DFT results

Task: estimate the MACE-MPA-0 (machine-learned potential) result for substitutional Pd on the Rh site in SrRhAuGa2 in Cmme, no. 67 (1 in 6).
Answer: substitution energy -0.13 eV